Simulation summary

C1 Si3 in P-6m2, +1.5% biaxial strain in the (0001) plane by r²SCAN => lowest optical phonon at the zone centre (negative if imaginary) 92.99 cm⁻¹
Cu3Au2Sn in C2/m by PET-OMAD-S (machine-learned potential) => volume 15.2 Å³ per atom
Br6 Cd1 Cs1 Sc1 in P312 by HSE06 (remark: doubtful) => mean electron effective mass 0.98 electron masses
S1 Se4 Sn5 in I4/mmm by SevenNet-l3i5 (machine-learned potential) => lowest optical phonon at the zone centre (negative if imaginary) -85.20 cm⁻¹